Calculated properties

Al₂GeS (I4̄2d) by DFT (r2SCAN) -> mean electron mass 0.32 m_e
PSiF₇ (P1̄) by r²SCAN+rVV10+SOC (remark: doubtful) -> mean electron mass 2.53 m_e
K₂Mg₂SbBi (P4mm) by PET-OMAD-S (machine-learned potential) -> elastic constant C44 10.68 GPa, Poisson's ratio (Hill average) 0.236, longitudinal speed of sound in a polycrystal 3.116 km/s, transverse speed of sound in a polycrystal 1.832 km/s, elastic Debye temperature 190.5 K
rutile VO2 (P42/mnm) by PBEsol+DMFT -> largest lasting moment of a d shell in the paramagnet 0.650 μB, largest instantaneous moment of a d shell 1.574 μB, mass enhancement of the quasiparticles 2.019